First-principles data

- monoclinic Ag₂Zn(SCN)₄ (C2/c, no. 15): r2SCAN meta-GGA mean Bader basin volume (Ag) 23.5 Å³, mean Bader basin volume (Zn) 11.2 Å³, mean Bader basin volume (C) 11.0 Å³, mean Bader basin volume (N) 20.4 Å³, mean Bader basin volume (S) 26.5 Å³
- tetragonal Ni₂Ge (P4/nmm, no. 129): r2SCAN meta-GGA mean Bader basin volume (Ni) 11.3 Å³, mean Bader basin volume (Ge) 13.7 Å³
- TlPbNpCl6 (P-31c): r2SCAN+U mean Bader basin volume (Tl) 34.7 Å³, mean Bader basin volume (Pb) 24.7 Å³, mean Bader basin volume (Np) 21.3 Å³, mean Bader basin volume (Cl) 36.7 Å³
- orthorhombic MgMn₄O₈ (Imm2, no. 44): r2SCAN+U mean Bader basin volume (Mg) 5.4 Å³, mean Bader basin volume (Mn) 7.4 Å³, mean Bader basin volume (O) 13.6 Å³